First-principles data

The T2 (I3) stacking fault on (0001) in beryllium oxide in No. 186 (periodic images 52 Å apart) was studied in DFT-r2SCAN (remark: not checked against measurements), where its theoretical band-gap shrinkage equals 0.061 eV, its VBM shift relative to the perfect crystal equals 0.023 eV and its CBM shift relative to the perfect crystal equals -0.038 eV. Within DFT-r2SCAN, the Holt IDB on the (10-10) plane of boron nitride in No. 186 (periodic images 31 Å apart) (remark: not checked against measurements) is found to have a theoretical band-gap shrinkage of 1.767 eV, a VBM shift relative to the perfect crystal of 1.261 eV and a CBM shift relative to the perfect crystal of -0.506 eV. The (111) intrinsic stacking fault in indium antimonide in No. 216 (εxx = εyy = +2% with x and y in the plane, one per 52 Å in a periodic cell) was studied in TASK on r2SCAN geometries (remark: not checked against measurements), where its theoretical band-gap shrinkage equals 0.061 eV, its VBM shift relative to the perfect crystal equals 0.054 eV and its CBM shift relative to the perfect crystal equals -0.007 eV. The single-layer Shockley stacking fault, (4,2) in Zhdanov's notation, in the (0001) plane of silicon carbide in No. 186 (6H polytype, Zhdanov notation read towards the Si face, 2% biaxial compressive strain in the plane, fault repeat distance 45 Å) was studied in DFT-r2SCAN (remark: not checked against measurements; a shift away from the gap comes only from the repetition), where its theoretical band-gap shrinkage equals 0.176 eV, its VBM shift relative to the perfect crystal equals -0.004 eV and its CBM shift relative to the perfect crystal equals -0.180 eV. Within DFT-r2SCAN, the (111) intrinsic stacking fault in germanium in No. 227 (ε∥ = −2% (biaxial, in-plane, tension positive), repeat distance 46 Å) (remark: not checked against measurements; a shift away from the gap comes only from the repetition) is found to have a theoretical band-gap shrinkage of 0.005 eV, a VBM shift relative to the perfect crystal of 0.042 eV and a CBM shift relative to the perfect crystal of 0.036 eV. The extrinsic (extra-plane) stacking fault on (0001) in zinc oxide in No. 186 (periodic images 50 Å apart) was studied in DFT-r2SCAN (remark: not checked against measurements), where its theoretical band-gap shrinkage equals 0.090 eV, its VBM shift relative to the perfect crystal equals 0.051 eV and its CBM shift relative to the perfect crystal equals -0.038 eV. The (111) intrinsic stacking fault in aluminum arsenide in No. 216 (εzz = +3% (z ∥ plane normal), enthalpy at the corresponding fixed σzz, repeat distance 47 Å) was studied in TASK on r2SCAN geometries (remark: not checked against measurements; a shift away from the gap comes only from the repetition), where its theoretical band-gap shrinkage equals -0.019 eV, its VBM shift relative to the perfect crystal equals 0.019 eV and its CBM shift relative to the perfect crystal equals 0.038 eV. The (111) intrinsic stacking fault in gallium antimonide in No. 216 (normal strain of −3% across the plane (negative = compressive), σ⊥ held at the resulting value and its work included, one per 48 Å in a periodic cell) was studied in DFT-r2SCAN (remark: not checked against measurements; a shift away from the gap comes only from the repetition), where its theoretical band-gap shrinkage equals 0.091 eV, its VBM shift relative to the perfect crystal equals -0.006 eV and its CBM shift relative to the perfect crystal equals -0.096 eV. The (111) intrinsic stacking fault in indium arsenide in No. 216 (normal strain of −3% across the plane (negative = compressive), σ⊥ held at the resulting value and its work included, one per 48 Å in a periodic cell) was studied in TASK on r2SCAN geometries (remark: not checked against measurements; a shift away from the gap comes only from the repetition), where its theoretical band-gap shrinkage equals -0.018 eV, its VBM shift relative to the perfect crystal equals -0.004 eV and its CBM shift relative to the perfect crystal equals 0.013 eV. Within DFT-r2SCAN, the intrinsic I1 fault on the (0001) plane in cadmium sulfide in No. 186 (periodic images 51 Å apart) (remark: not checked against measurements) is found to have a theoretical band-gap shrinkage of 0.010 eV, a VBM shift relative to the perfect crystal of 0.002 eV and a CBM shift relative to the perfect crystal of -0.007 eV. The (111) nanotwin three interplanar spacings thick in boron arsenide in No. 216 (both boundaries taken together, periodic images 50 Å apart) was studied in DFT-r2SCAN (remark: not checked against measurements; a shift away from the gap comes only from the repetition), where its theoretical band-gap shrinkage equals -0.006 eV, its VBM shift relative to the perfect crystal equals 0.034 eV and its CBM shift relative to the perfect crystal equals 0.041 eV. The (111) intrinsic stacking fault in zinc selenide in No. 216 (ε∥ = −2% (biaxial, in-plane, tension positive), repeat distance 46 Å) was studied in HSE06 on r2SCAN geometries (remark: not checked against measurements; a shift away from the gap comes only from the repetition), where its theoretical band-gap shrinkage equals -0.001 eV, its VBM shift relative to the perfect crystal equals 0.006 eV and its CBM shift relative to the perfect crystal equals 0.007 eV.